Computed values

| crystal | symmetry | case | method | remark | result |
|---|---|---|---|---|---|
| NaCuIn₂I₈ | P3m1, trigonal | 1:1 superlattice | PBE+D3(BJ) | - | atomic volume 33.0 Å³ per atom |
| SrPdPt | P-4m2 | 2 + 2 superlattice | LAK | - | DOS within ~0.4 eV of EF 0.459 states/eV per atom |
| BaSrHf₂O₆ | Fm3̄m, cubic | - | DFT-LDA | - | conduction-band effective mass 0.45 mₑ |
| LaPtGe | I41md | - | r2SCAN+rVV10 | - | DOS within ~0.4 eV of EF 0.595 states/eV per atom |
| Al2GeI2 | - | sheet | PBE+D3(BJ) | - | DOS within ~0.2 eV of EF 0.212 states/eV per atom |
| Pd₂BiSn | P6̄m2, hexagonal | - | r2SCAN meta-GGA | - | DOS within ~0.4 eV of EF 0.403 states/eV per atom |
| BiSbSe₃ | - | sheet, bilayer, 180° twist, Se on top of Sb | r2SCAN+rVV10 | doubtful | EA 4.90 eV |
| Nb₆GaSb | Pm3̄, cubic | 1:1 superlattice | rSCAN | doubtful | DOS within ~0.4 eV of EF 1.000 states/eV per atom |
| CoNiSi₂Ge₂ | P4/mmm, tetragonal | 2:2 superlattice | DFT (PBEsol) | - | atomic volume 13.8 Å³ per atom |
| AgAu | P4/nmm, tetragonal | 2:2 superlattice | DFT (PBEsol) | - | atomic volume 16.8 Å³ per atom |
| SiGeC₆ | P4̄m2, tetragonal | 1:1 superlattice | PET-MAD-S 1.6 (machine-learned potential) | - | atomic volume 8.3 Å³ per atom |
| MoTe₂ | - | sheet, parallel-stacked bilayer with Te in the hollow position | DFT (PBE) | doubtful | ionization energy 4.79 eV |